Simulation summary

Crystal	Space group	Case	Functional	Remark	Result
(11-20) anti-NiAs-type NbN surface	-	film thickness 9.0 Å	vdW-DF-cx	-	density of states within about 0.2 eV of the Fermi level 0.423 states/eV per atom
W2Si3C5	P3m1	N_C center (site 5 of 5), dopant: N, 20%	PBEsol	-	lattice constant a 3.047 Å; lattice constant c 13.76 Å; mean distance from the doped site to its 4 nearest neighbours 2.027 Å; change in volume per atom -2.116 %
(11-20) TiSiC2 surface	P3m1	film thickness 6.5 Å	RPBE	doubtful: it includes the strain energy of another functional's geometry	surface energy 1.68 J/m2
MgZn4S5	Imm2	-	r2SCAN	-	static permittivity 8.1
(1 0 0) D023 ZrAl3 surface	-	film thickness 8.0 Å	LDA	doubtful: it includes the strain energy of another functional's geometry	surface energy 1.97 J/m2
LiNO2	Imm2	-	PBE	-	volume 10.7 Å³/atom
TaFe	Pm-3m	-	PBEsol	-	net moment 0.43 μB/atom
(11-20) ScAlN2 surface	P3m1	film thickness 10.0 Å	PBEsol	-	mean distance to the nearest neighbour 1.905 Å; distance between the film's outermost nuclei 8.595 Å; shortest distance between two atoms 1.811 Å